First-principles data

Formula; Space group; Method; Remark; Bulk over shear modulus; Longitudinal sound speed [km/s]; Transverse sound speed [km/s]; Mean sound speed [km/s]; Debye temperature [K]; Minimum lattice thermal conductivity [W/(m K)]
cubic Cu2Ta3N; P4_132, cubic; DFT-r2SCAN; metallic, and in good metals electrons carry most of the heat; 2.01; 5.30; 2.90; 3.23; 404; 1.1
monoclinic ZrLaF7; P2_1, monoclinic; DFT-r2SCAN; -; 1.89; 4.35; 2.42; 2.70; 310; 0.76
Y2GaSn; P21/m; DFT-r2SCAN; metallic, and in good metals electrons carry most of the heat; 1.47; 4.82; 2.88; 3.18; 321; 0.68
K2Sc2NpSe6; C2/m; r²SCAN+rVV10; -; 1.65; 3.73; 2.16; 2.39; 232; 0.48
orthorhombic RhCuCsF6; Imma, orthorhombic; DFT-r2SCAN; -; 4.04; 3.95; 1.70; 1.92; 229; 0.65
monoclinic Y4CTe2S; P2/m, monoclinic; DFT-r2SCAN; metallic, and in good metals electrons carry most of the heat; 1.49; 5.21; 3.10; 3.44; 356; 0.77
orthorhombic Ru3FeHf4; Pmmm, orthorhombic; DFT-r2SCAN; metallic, and in good metals electrons carry most of the heat; 1.92; 4.95; 2.75; 3.06; 357; 0.89
orthorhombic ZnHgTe2; Pmn2_1, orthorhombic; r²SCAN+rVV10; -; 2.57; 3.21; 1.62; 1.82; 172; 0.36
SrPdAl; Pbcm; DFT-r2SCAN; metallic, and in good metals electrons carry most of the heat; 2.25; 4.09; 2.16; 2.42; 253; 0.58
orthorhombic Al3Co; Pnma, orthorhombic; DFT-r2SCAN; metallic, and in good metals electrons carry most of the heat; 2.25; 7.00; 3.70; 4.13; 510; 1.4
orthorhombic CdCu2GeTe2Se2; Fmm2, orthorhombic; r²SCAN+rVV10; -; 2.60; 3.90; 1.97; 2.20; 223; 0.50
trigonal Ti4CAs2P; P-3m1, trigonal; DFT-r2SCAN; metallic, and in good metals electrons carry most of the heat; 1.55; 7.35; 4.33; 4.80; 583; 1.5